## Mn segregated to the Σ3 (111)[1-10] symmetric tilt GB in body-centred cubic Mo, substituting for Mo, 1.45 solute atoms per nm²
LDA results
remark: the functionals differ on the solute's moment
magnetic moment of the Mn solute: 0.00 μB

## alpha-aluminium oxide, complex formed by the oxygen vacancy and the hydrogen interstitial, charge 0, spin 1/2, about C1 symmetry, nucleus: Al with 5 O at 1.87 to 2.02 Å, with the most spin
DD-PBE0 on HSE06 geometries results
remark: this charge is never the stable one
quadrupole coupling eQVzz/h of ²⁷Al: -5.62 MHz
net spin on the atom (in its Voronoi cell): 0.274 electrons

## amorphous form of InGaZnO$_{4}$, O atom (neighbours Ga at 1.95 Å (which has 4 O), Zn at 2.11 Å (4 O), Zn at 2.17 Å (5 O), In at 2.20 Å (5 O); 2.24 Å from the defect) at an O vacancy (charge +2; the missing O was bonded to 1 In, 1 Ga and 2 Zn; nearest metals Zn at 1.9 Å, Ga at 2.4 Å, Zn at 2.5 Å, In at 2.6 Å and Ga at 3.4 Å)
LAK ΔSCF on r2SCAN geometries results
remark: not checked against measurements; a learned potential made the glass; includes a lasting rearrangement of the glass; without the cell's charged background, about 0.2 eV higher per unit of positive charge
core-level O 1s binding-energy shift (relative to its element's mean in the defect-free film): 0.67 eV

## beta-silicon nitride, complex formed by a carbon-on-nitrogen substitution and the oxygen interstitial, charge +1, Cs symmetry
r²SCAN results
bond length O-C (at the defect): 1.239 Å
net spin moment: 0 μB

## gas-phase dissociative ionization e⁻ + ZrMeCl3 → ZrCl3 + CH3⁺ + 2 e⁻
CCSD(T)//ωB97X-D3(BJ) results
remark: not checked against measurements
thermochemical threshold energy at 0 K: 12.80 eV

## 8-formula-unit SrTiO$_{3}$ perovskite supercell with 6 Ba substituted for Sr, one quasi-random cell, stress-free, space group Cm, pseudocubic axes a ≤ b ≤ c, single domain at 0 K and fixed strain
GGA-PBEsol results
remark: the same calculation in r2SCAN+rVV10 missed its lab check; functionals disagree over twofold along one direction; the cell is polar, so this may be a frozen ferroelectric's response; omits the quantum motion that keeps real SrTiO3 non-polar
lowest principal static permittivity: 45.6
middle principal static permittivity: 88.5
highest principal static permittivity: 98.7

## pristine MgO(100) surface, reaction SiMe3(NMe2) → SiMe3* + NMe2* (dissociative adsorption), 1.41 nm² cell
r2SCAN+rVV10 results
remark: this method missed its lab check on barriers; the saddle covers only part of the step
activation barrier (from the adsorbed state): 1.31 eV
transition-state energy (relative to the separated reactants): 0.44 eV
reverse barrier (from an intermediate): 0.26 eV
overall barrier (largest rise from any state to a later one): 1.31 eV

## C$_{2}$H$_{2}$ adsorbed on the Si-terminated TaSi$_{2}$(10-12) surface
rev-vdW-DF2 results
shortest bond from adsorbate C to surface Si: 1.86 Å
shortest bond from adsorbate C to surface Ta: 2.45 Å
C-H bond length within the adsorbate: 1.10 Å
C-C bond length within the adsorbate: 1.40 Å

## SiClN(CH$_{3}$)$_{2}$(a) → N(CH$_{3}$)$_{2}$(a) + SiCl(a) at the Si-terminated Mo$_{3}$Si(110) surface
r2SCAN+rVV10//rev-vdW-DF2 results
remark: not checked against measurements
reaction energy (each species adsorbed separately): 0.33 eV

## the gas-phase dissociative electron attachment e⁻ + Ge(allyl)2 → Ge(allyl)⁻ + allyl
PBE0-D3(BJ)//ωB97X-D3(BJ) results
remark: not checked against measurements
thermochemical threshold energy at 0 K: 1.31 eV

## single Sb adatom on free-standing monolayer h-BN containing a B monovacancy with its 3 edge atoms substituted by O, where it lands, in a periodic sheet of 71 atoms
r2SCAN+rVV10 results
highest filled level relative to the vacuum (on the atom's side): -5.43 eV
lowest empty level relative to the vacuum (on the atom's side): -2.92 eV

## unsupported ultrathin film of rutile-phase SnO$_{2}$ (P42/mnm) consisting of 6 cation planes parallel to (101), with 1 HCl taken up on each face per 27 Å² cell
r2SCAN+rVV10 results
remark: not checked against measurements
mean cation Bader charge in cation layer 1 (counted from the surface, mean of both faces): 2.51 e
mean cation Bader charge in cation layer 2 (counted from the surface, mean of both faces): 2.60 e
mean cation Bader charge in cation layer 3 (counted from the surface, mean of both faces): 2.60 e